## 4H-silicon carbide, point defect v_Si, 4H polytype, charge -3, spin 1/2, on the quasi-cubic site of Si, about Cs symmetry, nucleus: C with 4 Si at 1.87 to 1.91 Å, 3.15 Å from the atom with the most spin
hybrid DFT (HSE06) results
remark: rough, as it's sensitive to the k-mesh
principal ¹³C hyperfine coupling constant of smallest magnitude: 0.31 MHz
intermediate-magnitude principal value of the ¹³C hyperfine tensor: -6.27 MHz
¹³C hyperfine principal value Azz (largest in magnitude): -7.02 MHz
part of the ¹³C hyperfine constant a_iso due to core-electron spin polarization: -2.71 MHz

## cubic carbon [Fd-3m, #227], C_i–C_i, charge -1, spin 1/2, about C1 symmetry, nucleus: C with 4 C at 1.55 to 1.56 Å, 4.39 Å from the atom with the most spin
hybrid DFT (HSE06) results
principal ¹³C hyperfine coupling constant of smallest magnitude: 27.0 MHz
intermediate-magnitude principal value of the ¹³C hyperfine tensor: 27.5 MHz
¹³C hyperfine principal value Azz (largest in magnitude): 32.4 MHz
part of the ¹³C hyperfine constant a_iso due to core-electron spin polarization: -1.14 MHz